Calculated properties

compound; space group; case; theory; remark; result
bcc Fe; -; Ta on a lattice site, 3.12% Ta-doped; GGA-PBEsol; -; "N(E) within ~0.4 eV of EF 0.891 states/eV per atom; degree of spin polarisation around EF 30.45 %; net μ_spin per cell 65.04 Bohr magnetons; maximum local spin moment 2.281 Bohr magnetons"
monoclinic AsOPTi6; Cm, No. 8; -; GGA-PBEsol; -; "N(E) within ~0.4 eV of EF 0.683 states/eV per atom; Hill-averaged shear modulus GH 89.65 GPa; VRH-averaged elastic modulus E 228.2 GPa; highest Γ-point phonon frequency of the simulation cell 494.3 cm⁻¹; E_mix (ref. Ti6As2O and Ti6P2O, both C2/m) 1.233 meV/atom; Poisson's ratio (Voigt–Reuss–Hill average) 0.273"
hexagonal AsMg2Ni3; P6_3/mmc, No. 194; -; r2SCAN+SOC; -; N(E) within ~0.4 eV of EF 0.492 states/eV per atom
Ca2CuGa3Al4; C222; Ge substituting for Ga (5-fold site), 1 in 9; r²SCAN; -; N(E) within ~0.4 eV of EF 0.256 states/eV per atom
trigonal CGe3Si2; P3m1, No. 156; -; HSE; -; N(E) within ~0.4 eV of EF 0.053 states/eV per atom
D022 Al3V; -; substitutional Li on the Al site (site 2 of 2), 1/27 substitution; r²SCAN; doubtful: the average over energy may be far from the value at the Fermi level itself, and can even change the other way; N(E) within ~0.4 eV of EF 0.341 states/eV per atom
FeRh4AuGa2; P4/mmm; -; WC; -; "N(E) within ~0.4 eV of EF 0.760 states/eV per atom; degree of spin polarisation around EF 3.72 %; maximum local spin moment 3.077 Bohr magnetons"
CoCu3Al4; P4/mmm; Zn substituting for Al (next to 6 Al and 8 Cu), 1 in 16; GGA-PBEsol; -; "N(E) within ~0.4 eV of EF 0.297 states/eV per atom; degree of spin polarisation around EF -5.95 %; net μ_spin per cell 1.736 Bohr magnetons; maximum local spin moment 0.476 Bohr magnetons"